When Ag14Mg2Te9 in P-1 is calculated with r²SCAN+rVV10, the silver 4d occupation number per atom is 9.9, the centre of gravity of the occupied Ag 4d states with respect to the top of the valence band is -4.56 eV, the tellurium 5s occupation number per atom is 1.8, the centre of gravity of the occupied Te 5s states with respect to the top of the valence band is -11.78 eV, the tellurium 5p occupation number per atom is 4.9 and the centre of gravity of the occupied Te 5p states with respect to the top of the valence band is -3.17 eV.
We ran DFT-r2SCAN on Mg2Hg2RuO6 in C2/m and found that its mercury 5d occupation number per atom is 9.7, its centre of gravity of the occupied Hg 5d states with respect to the top of the valence band is -7.77 eV, its ruthenium 4d occupation number per atom is 5.9, its centre of gravity of the occupied Ru 4d states with respect to the top of the valence band is -3.25 eV, its oxygen 2p occupation number per atom is 5.1 and its centre of gravity of the occupied O 2p states with respect to the top of the valence band is -3.86 eV.
We ran DFT-r2SCAN on Cr9CoB6 in I4/m and found that its chromium 3d occupation number per atom is 5.1, its occupied Cr 3d band center relative to the Fermi level is -2.77 eV, its cobalt 3d occupation number per atom is 7.7, its occupied Co 3d band center relative to the Fermi level is -3.29 eV, its boron 2p occupation number per atom is 2.6 and its occupied B 2p band center relative to the Fermi level is -4.49 eV.
When Fe3Pd12Ga in P4/mmm is calculated with DFT-r2SCAN, the gallium 4p occupation number per atom is 2.0 and the occupied Ga 4p band center relative to the Fermi level is -3.89 eV.
When ZrIrZn2 in Pmmn is calculated with DFT-r2SCAN, the zirconium 4d occupation number per atom is 3.5, the occupied Zr 4d band center relative to the Fermi level is -2.59 eV, the iridium 5d occupation number per atom is 8.2, the occupied Ir 5d band center relative to the Fermi level is -2.82 eV, the zinc 3d occupation number per atom is 9.9 and the occupied Zn 3d band center relative to the Fermi level is -7.48 eV.
We ran DFT-r2SCAN on BaAgF5 in P-1 and found that its silver 4d occupation number per atom is 8.9, its centre of gravity of the occupied Ag 4d states with respect to the top of the valence band is -3.42 eV, its barium 5p occupation number per atom is 5.9, its centre of gravity of the occupied Ba 5p states with respect to the top of the valence band is -9.22 eV, its fluorine 2p occupation number per atom is 5.6 and its centre of gravity of the occupied F 2p states with respect to the top of the valence band is -2.27 eV.
When Tm2In in P6_3/mmc is calculated with DFT-r2SCAN, the thulium 5d occupation number per atom is 2.0, the occupied Tm 5d band center relative to the Fermi level is -1.68 eV, the indium 5s occupation number per atom is 1.1, the occupied In 5s band center relative to the Fermi level is -5.96 eV, the indium 5p occupation number per atom is 2.6 and the occupied In 5p band center relative to the Fermi level is -1.97 eV.
When Heusler Co2ZrSn in Fm-3m is calculated with DFT-r2SCAN, the cobalt 3d occupation number per atom is 7.9, the occupied Co 3d band center relative to the Fermi level is -1.89 eV, the zirconium 4d occupation number per atom is 3.3, the occupied Zr 4d band center relative to the Fermi level is -2.59 eV, the tin 5s occupation number per atom is 1.3 and the occupied Sn 5s band center relative to the Fermi level is -8.63 eV.
We ran DFT-r2SCAN on LiRuF6 in R-3 and found that its ruthenium 4d occupation number per atom is 5.2, its centre of gravity of the occupied Ru 4d states with respect to the top of the valence band is -4.27 eV, its fluorine 2p occupation number per atom is 5.5 and its centre of gravity of the occupied F 2p states with respect to the top of the valence band is -3.03 eV.
We ran r²SCAN+rVV10 on Cs2PdI2Br2 in Pmm2 and found that its cesium 5p occupation number per atom is 6.0, its centre of gravity of the occupied Cs 5p states with respect to the top of the valence band is -7.20 eV, its palladium 4d occupation number per atom is 9.1, its centre of gravity of the occupied Pd 4d states with respect to the top of the valence band is -1.52 eV, its iodine 5p occupation number per atom is 5.4 and its centre of gravity of the occupied I 5p states with respect to the top of the valence band is -1.34 eV.
We ran DFT-r2SCAN on Sc5Ge4 in Pnma and found that its scandium 3d occupation number per atom is 1.8, its occupied Sc 3d band center relative to the Fermi level is -1.77 eV, its germanium 4s occupation number per atom is 1.4, its occupied Ge 4s band center relative to the Fermi level is -8.45 eV, its germanium 4p occupation number per atom is 3.3 and its occupied Ge 4p band center relative to the Fermi level is -2.31 eV.
When Ca3Ce2HfN6 in C2/m is calculated with DFT-r2SCAN, the nitrogen 2p occupation number per atom is 4.3 and the centre of gravity of the occupied N 2p states with respect to the top of the valence band is -1.44 eV.
When C10H14CoN4O8 in P-1 is calculated with r²SCAN+rVV10, the cobalt 3d occupation number per atom is 7.2, the centre of gravity of the occupied Co 3d states with respect to the top of the valence band is -1.75 eV, the carbon 2p occupation number per atom is 2.2, the centre of gravity of the occupied C 2p states with respect to the top of the valence band is -6.31 eV, the oxygen 2p occupation number per atom is 4.9 and the centre of gravity of the occupied O 2p states with respect to the top of the valence band is -4.70 eV.
We ran DFT-r2SCAN on LaCu4AsP2 in P4/nmm and found that its arsenic 4s occupation number per atom is 1.6, its occupied As 4s band center relative to the Fermi level is -11.94 eV, its arsenic 4p occupation number per atom is 4.3, its occupied As 4p band center relative to the Fermi level is -4.05 eV, its phosphorus 3p occupation number per atom is 3.8 and its occupied P 3p band center relative to the Fermi level is -4.65 eV.
We ran DFT-r2SCAN on LaY14In in Amm2 and found that its lanthanum 5d occupation number per atom is 2.6, its occupied La 5d band center relative to the Fermi level is -1.10 eV, its lanthanum 4f occupation number per atom is 0.1, its occupied La 4f band center relative to the Fermi level is -0.58 eV, its yttrium 4d occupation number per atom is 2.0 and its occupied Y 4d band center relative to the Fermi level is -0.94 eV.
When Zr2Au2InAl in Pm is calculated with DFT-r2SCAN, the indium 5p occupation number per atom is 2.6, the centre of gravity of the occupied In 5p states with respect to the top of the valence band is -1.97 eV, the aluminum 3p occupation number per atom is 2.6 and the centre of gravity of the occupied Al 3p states with respect to the top of the valence band is -2.01 eV.